First-principles data

Task: estimate the r²SCAN+rVV10 result for a gold-on-aluminum substitution (Au_Al) in MnFe2Al in Fm-3m (1 out of 8) (remark: not the ground state).
Answer: average DOS within approximately ±0.4 eV of the Fermi level 0.916 states/eV per atom, spin polarisation in the vicinity of the Fermi level -46.42 %, total spin magnetic moment of the cell 63.33 μ_B and highest spin magnetic moment among all atomic sites 2.922 μ_B

Q: What does r²SCAN+SOC give for an yttrium-on-hafnium substitution (Y_Hf) (12-fold site) in Hf5Te4 in I4/m (x_Y = 20%)?
A: The average DOS within approximately ±0.4 eV of the Fermi level is 0.673 states/eV per atom.

Q: What does hybrid DFT (HSE06) give for a lithium-on-gold substitution (Li_Au) (8-fold site) in MgAu6 in P4/mmm (1 out of 24)?
A: The average DOS within approximately ±0.4 eV of the Fermi level is 0.239 states/eV per atom.

Q: What does hybrid DFT (HSE06) give for Sn6Ge5Si in P3m1?
A: The average DOS within approximately ±0.4 eV of the Fermi level is 0.101 states/eV per atom.